PbV₂O₆ (#12) by rev-vdW-DF2 (remark: doubtful) -> hole effective mass (harmonic mean over directions) 3.285 mₑ
BiSbSe₂Te (#160) by r2SCAN+D3(BJ) -> hole effective mass (harmonic mean over directions) 0.128 mₑ
InGaS2 (Pmn21) by WC -> hole effective mass (harmonic mean over directions) 0.484 mₑ
SnPtS4 (P2/m) by PW91 -> hole effective mass (harmonic mean over directions) 0.454 mₑ
Y₄Sc₂AlInN₈ (#1) by rev-vdW-DF2 -> hole effective mass (harmonic mean over directions) 0.751 mₑ
Cs₄IBr₃ (#229) by AM05 -> hole effective mass (harmonic mean over directions) 0.985 mₑ, polycrystalline shear modulus in the Voigt-Reuss-Hill approximation 8.19 GPa, VRH-averaged elastic modulus E 20.42 GPa, highest zone-center phonon frequency of the computed cell 80.17 cm-1, excess enthalpy over a mechanical mixture of Pm3̄m CsBr and Pm3̄m CsI 12.67 meV/atom, Poisson's ratio (Voigt–Reuss–Hill average) 0.247
InBr₃ (#12), freestanding sheet, 2-layer by LDA -> hole effective mass (harmonic mean over directions) 2.326 mₑ
CsRbCd2F6 (Fm-3m) by PBE+SOC (remark: doubtful) -> hole effective mass (harmonic mean over directions) 0.998 mₑ
H2NiO2 (P-3m1), sheet, 1 layer by LDA -> hole effective mass (harmonic mean over directions) 1.207 mₑ, largest local spin magnetic moment μ_spin 1.579 μB
WSSe (#160), freestanding sheet, 2-layer by optB86b-vdW -> hole effective mass (harmonic mean over directions) 1.133 mₑ
CaAlBSnO₆ (#146) by PBE (remark: doubtful) -> hole effective mass (harmonic mean over directions) 1.702 mₑ
Sc₆AlGa₃N₁₀ (#38) by mBJ -> hole effective mass (harmonic mean over directions) 0.408 mₑ
Al₃InP₂AsSb (#25) by BLYP -> hole effective mass (harmonic mean over directions) 0.191 mₑ, excess enthalpy over a mechanical mixture of Pmm2 In₄P₂AsSb and Pmm2 Al₄P₂AsSb 10.29 meV/atom
SnGeS₂Se₂ (#6) by r2SCAN (remark: doubtful) -> hole effective mass (harmonic mean over directions) 0.562 mₑ
SrPbHfTiO₆ (#47) by PBE -> hole effective mass (harmonic mean over directions) 0.512 mₑ
Cs2SiCl6 (Fm-3m) by LDA (remark: doubtful) -> hole effective mass (harmonic mean over directions) 1.613 mₑ
I₃ClF₁₂ (#8) by LDA -> hole effective mass (harmonic mean over directions) 1.724 mₑ
α-GeSe (Pnma), sheet, 4 layers by rVV10 -> hole effective mass (harmonic mean over directions) 0.320 mₑ
Al₃Ga₂P₄Sb (#8) by PBE -> hole effective mass (harmonic mean over directions) 0.330 mₑ, excess enthalpy over a mechanical mixture of Imm2 Ga₅P₄Sb and Imm2 Al₅P₄Sb 8.982 meV/atom
Ga₈AlInAs₁₀ (#81) by PBEsol -> hole effective mass (harmonic mean over directions) 0.072 mₑ, excess enthalpy over a mechanical mixture of I4̄ Ga₄AlAs₅ and I4̄ Ga₄InAs₅ 1.804 meV/atom
Zn2CdHgS4 (P-42m) by PBE -> hole effective mass (harmonic mean over directions) 0.260 mₑ, polycrystalline shear modulus in the Voigt-Reuss-Hill approximation 23.25 GPa, VRH-averaged elastic modulus E 61.86 GPa, highest zone-center phonon frequency of the computed cell 289.2 cm-1, excess enthalpy over a mechanical mixture of P4̄3m CdHg₃S₄ and P4̄3m Zn₃CdS₄ 7.612 meV/atom, Poisson's ratio (Voigt–Reuss–Hill average) 0.330
Na2Li2TaNb3O12 (R3) by PBE -> hole effective mass (harmonic mean over directions) 2.442 mₑ
PbCdSSe (#160) by vdW-DF-cx -> hole effective mass (harmonic mean over directions) 0.467 mₑ
Sb2Se3 (Pnma), sheet, 1 layer by PBE+D3(BJ) -> hole effective mass (harmonic mean over directions) 0.590 mₑ